* amorphous SiO<sub>2</sub> with 4.1×10¹⁴ F atoms/cm², etch step (*O)2SiF2 + Cl(g) → (*O)SiClF2 + *O• (Cl• breaking the Si-O back bond, from the Si side), initial bond lengths at one Si site: Si–F 1.56 and 1.58 Å, Si–O 1.60 and 1.61 Å, cell area 1.45 nm²: transition-state theory on rev-vdW-DF2//r2SCAN+rVV10 (remark: r2SCAN+rVV10 missed its lab check on barriers; a lower path may exist; one patch of a glass that a learned potential made; one site of one small amorphous model; semilocal DFT tends to lower or remove radicals' barriers; the surface is metastable, as it has a lower form) log10 of the rate constant (s⁻¹) from the adsorbed state at 25 °C -12.7, log10 of the rate constant (s⁻¹) from the adsorbed state at 250 °C -2.0